Simulation summary

| crystal | symmetry | functional | result |
|---|---|---|---|
| Sr3Ga4 | No. 71 | r2SCAN meta-GGA | elastic stiffness constant C44 25.9 GPa; elastic stiffness constant C55 24.4 GPa; elastic stiffness constant C66 28.4 GPa |
| Sr8CuGa2 | No. 12 | r2SCAN meta-GGA | elastic stiffness constant C44 16.4 GPa; elastic stiffness constant C55 8.0 GPa; elastic stiffness constant C66 17.8 GPa; elastic stiffness constant C15 -2.7 GPa; elastic stiffness constant C25 0.2 GPa; elastic stiffness constant C35 -2.9 GPa |
| KNbO(P2O7) | P21/c | r2SCAN meta-GGA | elastic stiffness constant C44 16.5 GPa; elastic stiffness constant C55 12.2 GPa; elastic stiffness constant C66 33.8 GPa; elastic stiffness constant C15 4.6 GPa; elastic stiffness constant C25 -2.3 GPa; elastic stiffness constant C35 -8.3 GPa |
| La6PTe3S2 | C2/m | r2SCAN+rVV10 | elastic stiffness constant C46 24.7 GPa |
| Ni3VS4 | No. 215 | r2SCAN meta-GGA | elastic stiffness constant C11 112 GPa; elastic stiffness constant C12 23.9 GPa; elastic stiffness constant C44 18.0 GPa |
| Ti4ZnSi7 | No. 119 | r2SCAN meta-GGA | elastic stiffness constant C11 271 GPa; elastic stiffness constant C12 121 GPa; elastic stiffness constant C13 61.0 GPa; elastic stiffness constant C33 209 GPa; elastic stiffness constant C44 116 GPa; elastic stiffness constant C66 155 GPa |
| RhIr | No. 166 | r2SCAN meta-GGA | elastic stiffness constant C11 629 GPa; elastic stiffness constant C12 202 GPa; elastic stiffness constant C13 172 GPa; elastic stiffness constant C33 648 GPa; elastic stiffness constant C44 185 GPa; elastic stiffness constant C14 -39.5 GPa |
| Rb3BP2 | C2/c | r2SCAN+rVV10 | elastic stiffness constant C46 2.4 GPa |